Within r²SCAN, La$_2$Y$_4$O$_9$ (No. 12) is found to have a mass density of 5.80 g cm⁻³ and a cohesive energy of 7.08 eV per atom.